Computed values

heavily bromine-doped β-Ga2O3 (C2/m) with dopants occupying 5.56% of the oxygen sites (3.2×10²¹ atoms/cm³) (periodic array of neutral dopants, site beside 3 Ga (1 of them tetrahedral), at the undoped r2SCAN lattice, site symmetry m) was studied in DFT-r2SCAN (remark: not checked against measurements; forms that distort the whole host were lower), where its avg. NN bond length at the Br atom equals 2.430 Å, its shortest bond length around Br equals 2.422 Å, its max. Br NN distance equals 2.446 Å, its off-site displacement of the bromine atom equals 0.51 Å and its mean NN distance d_NN of the replaced atom (undoped host) equals 1.909 Å.